Simulation summary

compound, symmetry, system, theory, remark, result
BaVCoP2, I-4m2, at 1.5 GPa, WC, -, net magnetic moment 0.14 μB per atom
Pb2Mg4SSe5, "P3m1, trigonal", -, DFT-LDA, doubtful: it includes the strain energy of another functional's geometry, formation energy -0.95 eV per atom
TaMnPd6, "P4/mmm, tetragonal", -, PET-OMat-S (machine-learned potential), -, lowest optical phonon at the zone centre (negative if imaginary) 90.33 cm⁻¹
CClN, I4mm, at 4.5 GPa, DFT-LDA, -, hole mass (harmonic mean over directions) 1.173 m_e